Computed values

We ran PET-OMAD-S (machine-learned potential) on cubic Pt₇Cu in Fm3̄m (+2% [111] uniaxial strain, lateral dimensions fixed) and found that its strain energy is 6.420 meV per atom and its tension-positive uniaxial stress is 6.745 GPa. When hexagonal SrO in P6₃/mmc (-1% biaxial strain parallel to (112̄0)) is calculated with PET-OMat-S+D3(BJ) (machine-learned potential), the strain energy is 2.119 meV per atom and the avg. in-plane stress (+ = tension) is -1.985 GPa. We ran SOGGA11 on rhombohedral ordered HgSe₀.₈Te₀.₂ in R3m (-1.5% biaxial strain parallel to (0001)) and found that its strain energy is 3.587 meV per atom and its avg. in-plane stress (+ = tension) is -1.036 GPa. When orthorhombic Ga₄AlInN₆ in Cmmm (+1.6% [001] uniaxial strain, lateral dimensions fixed) is calculated with r²SCAN, the strain energy is 2.588 meV per atom and the tension-positive uniaxial stress is 5.112 GPa. When tetragonal Ni₃Pt₄Cu in P4/mmm (+3% [001] uniaxial strain, lateral dimensions fixed) is calculated with PBEsol, the strain energy is 10.08 meV per atom and the tension-positive uniaxial stress is 8.179 GPa. When monoclinic AgCd₂AlSe₄ in Cm (-3% [100] uniaxial strain) is calculated with PBEsol, the strain energy is 2.874 meV per atom and the tension-positive uniaxial stress is -1.067 GPa. When an isolated sheet of Sb₂S₃ (uniaxial Δa/a_0 = +0.8%, with a the shortest lattice vector) is calculated with r²SCAN, the strain energy is 0.309 meV per atom and the uniaxial membrane stress (negative in compression) is 0.309 N/m. We ran PBEsol on orthorhombic V₂MoSn in Ama2 (-0.75% biaxial strain parallel to (010)) and found that its strain energy is 1.780 meV per atom and its avg. in-plane stress (+ = tension) is -2.393 GPa. We ran SCAN+rVV10 on wurtzite InAs in P63mc (+0.8% biaxial strain in the (10-10) plane) and found that its strain energy is 0.716 meV per atom and its avg. in-plane stress (+ = tension) is 0.794 GPa. When 15R-SiC (shear strain of +1.5% between the [112̄0] and [11̄00] directions) is calculated with PET-OMat-S (machine-learned potential), the strain energy is 1.350 meV per atom and the tangential stress is 2.787 GPa. We ran PET-MAD-S 1.6 (machine-learned potential) on NaBa2O6At in Fm-3m (-2.4% uniaxial strain along [001]) and found that its strain energy is 4.257 meV per atom and its tension-positive uniaxial stress is -3.943 GPa. We ran r²SCAN on stannite Cu₂HgSnS₄ (-4.5% [100] uniaxial strain) and found that its strain energy is 5.555 meV per atom and its tension-positive uniaxial stress is -1.716 GPa. We ran PET-OMat-S (machine-learned potential) on rhombohedral Ba₂LaSbO₆ in R3̄ (-1.5% biaxial strain parallel to (0001)) and found that its strain energy is 4.307 meV per atom and its avg. in-plane stress (+ = tension) is -2.772 GPa. When cubic SrTiO₃ in Pm3̄m (+2.4% biaxial strain parallel to (111)) is calculated with mBEEF, the strain energy is 14.95 meV per atom and the avg. in-plane stress (+ = tension) is 8.563 GPa. When Y₂C electride in R3̄m (+0.75% biaxial strain parallel to (101̄0)) is calculated with SevenNet-l3i5 (machine-learned potential), the strain energy is 1.005 meV per atom and the avg. in-plane stress (+ = tension) is 0.914 GPa. When Si2GeSn in P2/m (+0.5% biaxial strain in the (010) plane) is calculated with PBEsol, the strain energy is 0.497 meV per atom and the avg. in-plane stress (+ = tension) is 0.666 GPa. When cinnabar-type CdTe (shear strain of +1.2% between the [112̄0] and [0001] directions) is calculated with Stillinger-Weber (force field), the strain energy is 0.048 meV per atom and the tangential stress is 0.039 GPa. We ran vdW-DF2 on orthorhombic ordered Ta₀.₅Nb₀.₅N in Imm2 (-3% equibiaxial strain in (001), other strain components zero) and found that its strain energy is 53.71 meV per atom and its avg. in-plane stress (+ = tension) is -26.53 GPa. When hexagonal MnNi₆Zn in P6̄m2 (-3.6% [11̄00] uniaxial strain) is calculated with MACE-MPA-0 (machine-learned potential), the strain energy is 8.653 meV per atom and the tension-positive uniaxial stress is -6.672 GPa. When PtCu3 in P4/nmm (-2.4% biaxial strain in the (001) plane) is calculated with PET-MAD-S 1.6 (machine-learned potential), the strain energy is 5.881 meV per atom and the avg. in-plane stress (+ = tension) is -3.440 GPa. When monoclinic Sc₂Cr₂CSi₂ in C2/m (+3% [001] uniaxial strain, lateral dimensions fixed) is calculated with SevenNet-l3i5 (machine-learned potential) (remark: doubtful: it relaxed to a cell whose proportions differ from the given one's by over 8%), the strain energy is 8.483 meV per atom and the tension-positive uniaxial stress is 6.155 GPa. When stannite Cu2CdSnSe4 in I-42m (-3% uniaxial strain along [100], other dimensions held) is calculated with PBEsol, the strain energy is 5.883 meV per atom and the tension-positive uniaxial stress is -2.500 GPa. We ran PET-OMat-S (machine-learned potential) on HfTi3O8 in Cm (+2% biaxial strain in the (001) plane, other dimensions held) and found that its strain energy is 10.94 meV per atom and its avg. in-plane stress (+ = tension) is 6.695 GPa. When rhombohedral Bi₄SSeTe₄ in R3m (-1% [112̄0] uniaxial strain) is calculated with rev-vdW-DF2, the strain energy is 0.540 meV per atom and the tension-positive uniaxial stress is -0.535 GPa.